According to HSE06 hybrid DFT, AuZn (No. 166) (periodic 2/2 multilayer) has a density of states within about 0.4 eV of the Fermi level of 0.254 states/eV per atom. At the vdW-DF2 level, TiNbO4 (I-4m2) shows a density of states within about 0.4 eV of the Fermi level of 0.685 states/eV per atom, a spin polarisation near the Fermi level of 46.83 % and a largest spin moment on one atom of 0.480 μB. According to DFT (PBEsol), BInSb6Y4 (No. 8) has a density of states within about 0.4 eV of the Fermi level of 0.287 states/eV per atom. According to r2SCAN meta-GGA, AgAu3Bi4Sr4 (No. 8) has a density of states within about 0.4 eV of the Fermi level of 0.072 states/eV per atom and an energy of mixing from SrAuBi and SrAgBi in the P63mc structure of 1.899 meV/atom. According to DFT (PBEsol), Zr6Cr3Ir2Pd (Cmmm) has a density of states within about 0.4 eV of the Fermi level of 0.808 states/eV per atom, a spin polarisation near the Fermi level of -30.27 %, a shear modulus (Hill average) of 62.62 GPa, a Young's modulus (Hill average) of 167.0 GPa, a largest spin moment on one atom of 0.991 μB and a Poisson's ratio (Hill average) of 0.334. According to r2SCAN meta-GGA, In6Bi3Pt (Cm) has a density of states within about 0.4 eV of the Fermi level of 0.425 states/eV per atom and a highest zone-centre vibration of the computed cell of 153.9 cm⁻¹. According to r²SCAN+SOC, Al2AsGa2N2P (No. 42) has a density of states within about 0.4 eV of the Fermi level of 0.109 states/eV per atom and an energy of mixing from Ga4N2PAs and Al4N2PAs in the I-42m structure of -6.317 meV/atom. According to r²SCAN+rVV10, AgCa10Cu (No. 139) (biaxial ε_∥ = +2.4%, (110) plane) has a density of states within about 0.4 eV of the Fermi level of 0.979 states/eV per atom, an energy relative to the unstrained cell of 6.246 meV/atom and a mean in-plane stress, positive in tension of 1.120 GPa. At the r2SCAN meta-GGA level, 3R-NbS2 (No. 160) shows a density of states within about 0.4 eV of the Fermi level of 0.695 states/eV per atom. At the DFT (PBEsol) level, O3Pt4S (No. 121) shows a density of states within about 0.4 eV of the Fermi level of 0.238 states/eV per atom, a shear modulus (Hill average) of 36.63 GPa, a Young's modulus (Hill average) of 103.2 GPa, a highest zone-centre vibration of the computed cell of 579.5 cm⁻¹, an energy of mixing from PtS and PtO in the P42/mmc structure of 7.912 meV/atom and a Poisson's ratio (Hill average) of 0.408. According to DFT (PBEsol), Au5Cr (No. 65) has a density of states within about 0.4 eV of the Fermi level of 0.415 states/eV per atom, a shear modulus (Hill average) of 37.24 GPa, a Young's modulus (Hill average) of 103.9 GPa, a largest spin moment on one atom of 3.661 μB, a Poisson's ratio (Hill average) of 0.395 and a longitudinal speed of sound in a polycrystal of 3.520 km/s. According to r2SCAN meta-GGA, AgAuIn4Sc6 (No. 139) has a density of states within about 0.4 eV of the Fermi level of 0.766 states/eV per atom.